Compound, Symmetry, System, Theory, Remark, Result
amorphous In-Ga mixed oxide with a molar In-to-Ga ratio of 3:1, -, "In atom (bonded to 6 O at 2.09 to 2.24 Å), no defects, quench #8", r2SCAN with semicore states, "such values missed their lab check, which had only other elements; a learned potential made the glass", quadrupole coupling constant C_Q of ¹¹⁵In -177 MHz
h-BN, "P63/mmc, No. 194", "vacancy–Be defect pair (VN–BeB), at the measured lattice, charge +1, spin 1/2, about Cs symmetry, nucleus: Be with 3 N at 1.56 to 1.92 Å, part of the defect, 3.0 Å from the atom with the most spin", DFT-HSE06, this charge is never the stable one, principal ⁹Be hyperfine coupling smallest in magnitude -0.79 MHz; middle in absolute value of the three ⁹Be principal hyperfine couplings 1.66 MHz; principal ⁹Be hyperfine coupling largest in magnitude 1.70 MHz
Ni in place of one Mo atom 3.0 Å below the Mo(100) surface, -, -, BEEF-vdW on rescaled rev-vdW-DF2 geometries, the same calculation in rev-vdW-DF2 missed its lab check on pure metals, "substitutional defect formation energy E_f (μ_Ni from ferromagnetic bulk Ni, μ_Mo from bulk Mo) 0.88 eV"
"Al(CH3CH(CH2)CH3)2(2,4-pentanedionate) adsorbed on a (110)-oriented RuAl substrate with a mixed Al/Ru terminating layer", -, acac: acetylacetonate, r2SCAN+rVV10//rev-vdW-DF2, the same calculation in rev-vdW-DF2 missed its lab check; the slab's lower magnetic state isn't used, "adsorption energy E_ads (negative = bound) -2.91 eV; energy of formation from Al(s), CH4(g), H2O(g) and H2(g) 6.85 eV"
RhCp(CO) adsorbed on Rh(100), -, -, optB88-vdW//rev-vdW-DF2, "the same calculation in rev-vdW-DF2 missed its lab check; a ligand is bound by another atom than usual; an adsorbate's ring lies on the surface, and has nearly left its metal", "energy of formation from Rh(s), CH4(g), H2O(g) and H2(g) 5.05 eV"
MoI4* → MoI3* + I* on the Si-terminated Mo3Si(110) surface with 3.7 N(CH3)2/nm² preadsorbed, -, lateral cell area: 1.35 nm², RPBE//rev-vdW-DF2, "the barrier may be too high, as the path starts above the reactants' lowest state; the layer rearranges into a higher form than its reference, and a lower one may exist; the search may have missed a lower arrangement of the layer; any barrier to entering the layer is left out", TS energy vs. gas-phase reactant 2.95 eV
hydrogen-terminated silicon (110) with one Si-H bond per top-layer atom, -, "etch step (*Si)(*SiH)2Si• + COF2(g) → (*Si)(*SiH)2SiF + COF(g) (the dangling bond taking F from COF2), 1.25 nm² slab model", rev-vdW-DF2//r2SCAN+rVV10, r2SCAN+rVV10 missed its lab check on barriers; semilocal DFT tends to lower or remove radicals' barriers, "Ea (from the adsorbed state) 0.91 eV; relative TS energy (separated reactants = 0) 0.72 eV; reverse activation barrier with respect to the adsorbed final state 1.36 eV; overall energy barrier (largest increase from any state to a subsequent one, including desorption) 0.91 eV"
C, "Fd-3m, No. 227", "C–Al defect pair (C_i–Al_C), charge -2, spin 1/2, about Cs symmetry, nucleus: Al with 5 C at 1.80 to 2.04 Å, part of the defect, 2.4 Å from the atom with the most spin", DFT-HSE06, the isotropic part lacks core polarization, ²⁷Al isotropic hyperfine coupling constant 3.56 MHz; b(²⁷Al) = (A∥ − A_iso)/2 0.98 MHz
"the aqueous oxidation of the Si-Ge bond of SiH-Ge at a corner of a ten-atom cage cut from silicon and capped with H, as on a (111) face, with Si elsewhere (a cluster model of SiGe) by peracetic acid", -, "3 further explicit waters, etchant at 1 mol/L, one-step oxidation", LC-ωPBE-D3(BJ)/SMD//B3LYP-D4, this method missed its lab check, "Gibbs energy change ΔG for forming the prereaction complex from the separated reactants at 25 °C 20.8 kJ/mol; ΔG‡ relative to separated reactants for Si-O bond formation, Ge-O bond formation, Si-Ge bond breaking, O-O bond breaking and H transfer, 25 °C 140.9 kJ/mol; ΔG of the product complex vs. separated reactants (25 °C) -372.5 kJ/mol"
the reaction Ru(CH2CHCH2)2(cod)* → Ru(CH2CHCH2)2* + cod* on Ru(0001) precovered with 7.5 CO per nm², -, "1.59 nm² cell, cod: 1,5-cyclooctadiene", harmonic transition-state theory on optB88-vdW//rev-vdW-DF2, "the same calculation in rev-vdW-DF2 missed its lab check on clean surfaces' barriers; only an estimate, as no saddle converged; may be too fast, as any rise to the separated fragments isn't counted", "log10 kf(200 °C) in s⁻¹ -11.6; log10 kf(300 °C) in s⁻¹ -7.1; log10 kf(400 °C) in s⁻¹ -3.9; log10 γ (reaction probability per gas-phase collision with the surface, no blocking by the layer, 300 °C) -9.6"
"ZrF4 (β polymorph), (-111) surface", -, "reaction Zr* + 4 F* + 2 H2(g) → Zr vacancy + ZrH2F2(g) + 2 HF(g) at a top Zr atom (originally bonded to 6 F), A = 1.80 nm² per surface cell", r2SCAN+rVV10, this method missed its lab check on which materials etch, overall energy of reaction per atom etched 7.37 eV
Si2 Ta1, "P6222, No. 180", In substituting for Ta (InTa), RPBE on r2SCAN geometries, not checked against measurements, heat of solution of indium (references: bulk In and bulk Ta) 4.83 eV
amorphous In-Ga-Zn-O (In:Ga:Zn = 1:2:1), -, "O atom (neighbours Ga at 1.81 Å (which has 4 O), Ga at 1.86 Å (4 O)), no defects, quench #8", DFT-r2SCAN, not checked against measurements; a learned potential made the glass, initial-state O 1s core-level binding energy shift relative to the O average in the defect-free film 0.22 eV
amorphous In-Zn mixed oxide with a molar In-to-Zn ratio of 1:5, -, "O atom (bonded to 4 Zn; 3.07 Å from the defect) at an O vacancy (charge 0; the missing O was bonded to 4 Zn; nearest metals Zn at 1.6 Å, Zn at 1.7 Å, Zn at 1.8 Å, Zn at 2.5 Å and In at 3.0 Å)", DFT-r2SCAN, not checked against measurements; a learned potential made the glass; it may ionize in a larger cell; with the core hole its sign may differ, "initial-state O 1s core-level binding energy shift relative to the O average in the defect-free film -0.46 eV; initial-state contribution to the O 1s binding energy shift, referenced to the same atom with no defect present -0.11 eV"
near-interface V_Al in a pseudomorphic Al0.25Ga0.75N/GaN(0001) heterostructure, -, "1.6 Å into the Al0.25Ga0.75N from interface 1, the Ga face, (0001), of GaN against Al0.25Ga0.75N, at a site bonded to 4 N, Fermi level at the VBM of GaN, against fcc Al", DFT-r2SCAN, one site in one model; the defect moves or rebonds away from this site; not checked against measurements, formation energy of the defect with charge q = +4 9.22 eV; formation energy of the defect with charge q = +3 8.92 eV; formation energy of the defect with charge q = +2 9.31 eV
O1 Zn1, -, "vacancy–Cd defect pair (VZn–CdZn), at the energy minimum of the migration path", DFT-PBEsol, a rival form or path lies close; not checked against measurements, "relaxation volume for q = -2, EF at the VBM 6.2 Å3; defect relaxation volume in charge state -2 at EF = E_CBM 3.1 Å3"
alpha-Al2O3, "R-3c, No. 167", "Co substituting for Al (CoAl), μ_tot(q = +1) = 1 μB, μ_tot(q = 0) = 0 μB", HISS + one-dimensional multiphonon theory with HSE06 coupling, "such values missed their lab check badly, and real capture can be far faster", "direct multiphonon hole capture cross-section at 300 K, charge state 0 9.6e-16 cm²"
amorphous In-Ga-Zn oxide (In:Ga:Zn = 1:4:1), -, "Ga atom (bonded to 4 O; 2.15 Å from the defect) at an O vacancy (charge +2; the missing O was bonded to 1 Ga and 2 Zn; nearest metals Ga at 2.2 Å, Zn at 2.4 Å, Zn at 2.6 Å, Ga at 3.2 Å and Ga at 3.5 Å)", HSE06 on r2SCAN geometries, such values missed their lab check; a learned potential made the glass; includes a lasting rearrangement of the glass, gallium-71 quadrupolar coupling C_Q 43.7 MHz
the aqueous oxidation of the Ge-Si bond of GeH2(OH)-SiH3 (a cluster model of SiGe) by H2O2 with NH3, -, "3 further explicit waters, etchant at 1 mol/L, its parts already together, multistep oxidation", ωB97M-V/C-PCM//B3LYP-D4, this method missed its lab check; the change with temperature is unreliable; ωB97M-V's barriers for Ge and SiGe are far above those from measured etch rates, "log10 k (Eyring, per bond, k in s⁻¹, 80 °C, 1 M preassociated etchant) 1.8"
amorphous indium tin zinc oxide (In:Sn:Zn = 4:1:1 in atomic ratio) with interstitial hydrogen, -, "site average, EF at the conduction-band edge, referenced to ½H2", HISS, a learned potential made the glass; not checked against measurements, formation energy at charge +1 -0.85 eV; formation energy in charge state -1 (hydride configurations only for charge -1) 1.14 eV
gas-phase dissociative ionization e⁻ + CuCp(N2) → Cu(N2)⁺ + Cp + 2 e⁻, -, -, CCSD(T)//ωB97X-D3(BJ), not checked against measurements; a large triples correction, reaction threshold energy from thermochemistry at 0 K 10.49 eV
clean aluminum (111) surface, -, "reaction Pt(MeCp)Me3 → Pt(MeCp)Me2* + Me* (dissociative adsorption), lateral cell area of 1.10 nm²", transition-state theory on r2SCAN+rVV10, this method missed its lab check on barriers; a barrierless path may exist; a higher saddle may lie on the way; a lower path may exist, log10 of the rate constant in s⁻¹ from the adsorbed state at 100 °C 10.5; log10 of the rate constant in s⁻¹ from the adsorbed state at 200 °C 11.1; log10 of the rate constant in s⁻¹ from the adsorbed state at 300 °C 11.5; log10 of the rate constant in s⁻¹ from the adsorbed state at 400 °C 11.7
4H-SiC, -, "Ta at an interstitial site (Ta_i), 4H polytype, charge +2, spin 1/2, about Cs symmetry, nucleus: C with 4 Si at 1.77 to 1.90 Å, 4.09 Å from the atom with the most spin, mean of 2 alike", r2SCAN on HSE06 geometries, -, Voronoi spin population of the atom 0.011 electrons
zircon-type HfSiO4, -, "H–Si defect pair (H_i–Si_Hf), q = +2, S = 1/2, approximately C1 symmetry", PBEsol on HSE06 geometries, -, spin population summed over all H atoms 0.00 electrons; spin population summed over all Hf atoms -0.01 electrons; spin population summed over all O atoms 1.03 electrons; spin population summed over all Si atoms -0.01 electrons